Calculated properties

transition-state theory on rev-vdW-DF2//r2SCAN+rVV10 gives the reaction MoCl5 → MoCl4* + Cl* at a full inhibitor layer of aniline (bound by aniline + OH* → C6H6N* + H2O; 2.7 per nm²) on amorphous MoO3 slab with a surface OH density of 4.1 per nm², modeling the native oxide on molybdenum (1.46 nm² supercell, gas pressure 10 Pa) (remark: not checked against measurements; a structure isn't fully relaxed; from a constrained structure, not a true saddle; one patch of a glass that a learned potential made; the product can fall back, so it assumes a further step that takes 1 s; with estimated vibrations) a lg(r_net / s⁻¹) per site, competing pathways excluded, T = 250 °C of -6.6, a lg(r_net / s⁻¹) per site, competing pathways excluded, T = 400 °C of -8.2 and a lg(r_net / s⁻¹) per site, competing pathways excluded, T = 550 °C of -9.1.

RPBE//rev-vdW-DF2 gives the decomposition of surface-bound RuCl(CO)2 to surface-bound Ru(CO)2 and chlorine adatom on Ru(0001) a forward barrier Ea,fwd, referenced to the adsorbed reactant of 0.09 eV.

transition-state theory on HSE06-D3(BJ)//r2SCAN+rVV10 gives bis(dimethylamino)dimethylsilane adsorbed on amorphous Si3N4 surface with 4.3 NH2 nm⁻² and 4.3 NH nm⁻² (1.16 nm² supercell) (remark: not checked against measurements; one patch of a glass that a learned potential made; the slab has a lower form) an Arrhenius desorption activation energy of the intact molecule at 250 °C of 0.70 eV, a log10(k_des/s⁻¹) for molecular desorption at 150 °C of 9.9, a log10(k_des/s⁻¹) for molecular desorption at 250 °C of 11.5 and a log10(k_des/s⁻¹) for molecular desorption at 350 °C of 12.5.

binary-encounter-Bethe (BEB) theory on Hartree-Fock orbitals with an ωB97M-V threshold predicts that gaseous Cu(allyl) (name: (allyl)copper) (remark: not checked against measurements; Hartree-Fock's electronic state may differ from DFT's) has an electron-impact ionisation rate coefficient for Maxwellian electrons at kT = 2 eV of 6e-16 m³/s, an electron-impact ionisation rate coefficient for Maxwellian electrons at kT = 3 eV of 3.4e-15 m³/s, an electron-impact ionisation rate coefficient for Maxwellian electrons at kT = 5 eV of 1.7e-14 m³/s and an electron-impact ionisation rate coefficient for Maxwellian electrons at kT = 10 eV of 7.6e-14 m³/s.

DD-r2SCAN predicts that W on Al's site in wurtzite AlN (P63mc) (in its lowest form at each charge) (remark: not checked against measurements) has a lowest principal elastic dipole moment at charge +1 and EF = Ev (positive sign: defect expands the lattice) of 7.1 eV, an elastic dipole tensor, middle principal component, q = +1, EF at VBM, positive if the defect expands the lattice of 7.1 eV and a highest elastic dipole principal value for the defect with charge +1, Fermi level at the top of the valence band (expansion positive) of 8.2 eV.

ωB97M-V//ωB97X-D3(BJ) predicts that the gas-phase ion-pair formation e⁻ + [AlMe2(OiPr)]2 → AlMe2(OiPr)⁺ + AlMe2(OiPr)⁻ + e⁻ (remark: not checked against measurements) has a thermochemical threshold at 0 K of 11.75 eV.

r2SCAN-D4/SMD//B3LYP-D4 gives the aqueous cleavage of the Ge-S bond of Ge(OH)3-SGeH3 (a cluster model of sulfur-passivated germanium) by H2O2 (keeping its O-O bond) (3 extra explicit H2O, [etchant] = 1 M, associative pathway) (remark: this method missed its lab check) a Δ‡G at 25 °C (greatest increase from the reactants or any preceding local minimum) of 82.0 kJ/mol and a log10 of the Eyring rate constant per bond (s⁻¹) at 25 °C and 1 M etchant of -1.6.

one-shot HSE06 on r2SCAN+rVV10 orbitals and geometries predicts that a substrate-free HfO2 film 8 cation layers thick, cut parallel to the (010) plane of the antipolar Pbca crystal (indices in the a, b, c = 10.0, 5.2, 5.0 Å setting, adsorbate-free) (remark: not checked against measurements) has a specific surface energy (mean of both faces) of 1.8 J/m², a relative energy with the bulk monoclinic (P21/c) phase set to zero of 402.4 meV per cation and an energy of the parent bulk crystal relative to the bulk monoclinic (P21/c) phase of 56.9 meV per cation.